Calculations on In2Ga2As3P (space group Pm, no. 6) with GGA-PBE yield an E_mix (ref. InGaP2 and InGaAs2, both Pmc21) of 1.070 meV atom⁻¹.
Calculations on InGaAsP (space group Pmc21, no. 26) with PBEsol+D3(BJ) (remark: doubtful: it includes the strain energy of another functional's geometry) yield an E_mix (ref. InGaP2 and InGaAs2, both Pmc21) of -4.401 meV atom⁻¹.